Computed values

silanol-bearing (4.9 single SiOH per nm²) α-cristobalite SiO2(101) given 2.5 HCl per nm², one impact of a neutral 25 eV Ar atom, incident along the normal, aimed at a point 0.1 Å from the highest Si atom, on a line that passes 1.16 Å from H 0.5 Å above the top and 0.81 Å from O 0.1 Å below the top, slab at 0 K, depths below the host's highest atom, negative above it by r²SCAN molecular dynamics (remark: the total energy wasn't well conserved; one trajectory, not a mean) -> ΔE_pot at 346 fs 4.93 eV, ΔE_pot at 508 fs 3.46 eV
HfO2(-111) (monoclinic, fluorinated, 18.3 F/nm²), one impact of a neutral 50 eV Ar atom, incident along the normal, aimed at a point 0.1 Å from the middle of the widest gap between the top atoms, on a line that passes 1.73 Å from F 1.0 Å above the top and 1.85 Å from F 0.3 Å above the top, slab at 0 K, depths below the host's highest atom, negative above it by r²SCAN molecular dynamics (remark: the total energy wasn't well conserved; one trajectory, not a mean) -> ΔE_pot at 530.7 fs 10.69 eV
hydrogen-terminated silicon (100)-(2×1) with singly capped dimer atoms and 1.7 × 10¹⁴ cm⁻² of iodine in place of hydrogen, recoil ejection of SiI from the surface, single trajectory, recoil energy 31.24 eV, whole SiI group kicked along the outward surface normal, 3 Si–Si bonds to the surface, group's Si atom 2.28 Å below the topmost atom, 1.18 nm² cell, 0 K by r²SCAN molecular dynamics -> ΔE_pot at 62.64 fs 7.91 eV, ΔE_pot at 72.18 fs 8.72 eV